{"compound": "monoclinic C5H5CuN6O", "space_group": "P2_1/c", "method": "HSE06", "calculated bandgap [eV]": 1.26}
{"compound": "tetragonal SrSn2Sb", "space_group": "P4/mmm", "method": "r²SCAN+rVV10", "DOS(EF) (with SOC) [per eV per atom]": 0.56}
{"compound": "monoclinic La8NiRh2C", "space_group": "P2/m", "method": "r2SCAN", "calculated bandgap [eV]": 0.00}
{"compound": "monoclinic Y6GeSe2S3", "space_group": "C2/m", "method": "r2SCAN", "density of states at the Fermi level [per eV per atom]": 0.36}
{"compound": "monoclinic BaYAgSe3", "space_group": "P2_1/m", "method": "r²SCAN+rVV10 shifted to the HSE06 gap", "long-wavelength refractive index": 2.51, "optical permittivity ε_opt": 6.32, "RI at 589 nm": 2.75, "long-wavelength birefringence": 0.037, "birefringence at a wavelength of 589 nm": 0.101, "direct absorption onset at α = 1 μm⁻¹ [eV]": 2.32}
{"compound": "tetragonal BaMgAgGe2", "space_group": "I-4m2", "method": "r2SCAN", "average interband contribution to Im(ε) in the 800–2500 nm range": 13}
{"compound": "1:2 ordered perovskite Ba3ZnTa2O9", "method": "r2SCAN", "K0 [GPa]": 152}
{"compound": "Ce6PaS12", "space_group": "R-3", "method": "r²SCAN+rVV10", "net spin moment [μB/atom]": 0.26}
{"compound": "orthorhombic Sr2Rh2Ge", "space_group": "Fdd2", "method": "r2SCAN", "imaginary part of the interband dielectric function at 3 eV": 10, "imaginary part of the interband dielectric function at 5 eV": 5.4}
{"compound": "tetragonal AuAlSe2", "space_group": "I-42m", "method": "r²SCAN+rVV10", "electron mass m* in the basal (ab) plane [mₑ]": 0.55, "electron mass parallel to the c-axis [mₑ]": 0.39}
{"compound": "NaUO2(AsO4)", "space_group": "P-1", "method": "HSE06", "calculated minimum direct band gap [eV]": 4.38, "calculated band gap with SOC [eV]": 4.14, "calculated lowest direct bandgap including spin-orbit interaction [eV]": 4.15}
{"compound": "orthorhombic LaSc2Ga4", "space_group": "Immm", "method": "r2SCAN", "volume-specific absorption cross-section σ_abs/V of a small sphere in H₂O (400–700 nm) [μm²/μm³]": 16, "volume-specific absorption cross-section σ_abs/V of a small sphere in H₂O (700–1350 nm) [μm²/μm³]": 5.6}
{"compound": "Ba2MgAu3Zn4", "space_group": "P-4m2", "method": "r2SCAN", "volume-specific absorption cross-section σ_abs/V of a small sphere in H₂O (400–700 nm) [μm²/μm³]": 24, "volume-specific absorption cross-section σ_abs/V of a small sphere in H₂O (700–1350 nm) [μm²/μm³]": 4.9}
{"compound": "cubic LaB6", "space_group": "Pm-3m", "method": "r2SCAN", "5d-projected electron count per La site in the occupied bands": 1.6, "band center ε_5d − EF of occupied La states [eV]": -4.79, "4f-projected electron count per La site in the occupied bands": 0.3, "band center ε_4f − EF of occupied La states [eV]": -2.53, "2p-projected electron count per B site in the occupied bands": 2.4, "band center ε_2p − EF of occupied B states [eV]": -5.76}
{"compound": "Mg3Mn4O7", "space_group": "Immm", "method": "r²SCAN+U", "heat of formation [eV atom⁻¹]": -2.40}
{"compound": "monoclinic Sr4Bi2O", "space_group": "P2_1/m", "method": "r²SCAN shifted to the HSE06 gap with spin–orbit coupling", "refractive index at 589 nm at 13° to the c axis": 3.29, "index of refraction at 589 nm along a principal axis tilted 34° from a": 3.45, "index of refraction for b-polarized light (589 nm)": 3.60}
{"compound": "hexagonal Ru3Ir", "space_group": "P6_3/mmc", "method": "r2SCAN", "atomic volume [Å3/atom]": 13.7}
{"compound": "Re2O3(PO4)2", "space_group": "Pnma", "method": "r2SCAN", "m*h,b [mₑ]": 1.1, "a-axis hole effective mass [mₑ]": 1.6, "effective hole mass along the crystallographic c axis [mₑ]": 7.8}
{"compound": "orthorhombic MnB4", "space_group": "Pnnm", "method": "r2SCAN", "Re(ε) at 633 nm": 16, "imaginary part of the relative permittivity at 633 nm": 13}
{"compound": "tetragonal Sr5Zn2Bi", "space_group": "I4/mcm", "method": "r2SCAN", "density of states at the Fermi level [per eV per atom]": 0.71}
{"compound": "rhombohedral K2Pd(OH)6", "space_group": "R-3", "method": "r2SCAN", "atomic volume [Å3/atom]": 9.9}
{"compound": "monoclinic RbNaTl2I4", "space_group": "P2/m", "method": "r²SCAN with spin–orbit coupling", "SOC-induced valence-band spin splitting [meV]": 0.00, "valence-band spin-splitting constant [eV Å]": 0.00, "spin-orbit-induced spin splitting in the conduction band [meV]": 0.00, "linear spin-splitting coefficient of the conduction band [eV Å]": 0.00}
{"compound": "cubic TiPdZnAl", "space_group": "F-43m", "method": "r2SCAN", "3p-projected electron count per Al site in the occupied bands": 2.9, "band center ε_3p − EF of occupied Al states [eV]": -3.81}
{"compound": "hexagonal Hf4SnC3", "space_group": "P6_3/mmc", "method": "r2SCAN", "shear modulus μ [GPa]": 132, "Young's modulus of elasticity [GPa]": 320, "Poisson ratio": 0.21, "density ρ [g/cm3]": 12.1, "bulk modulus [GPa]": 183, "elastic anisotropy (universal index)": 0.02}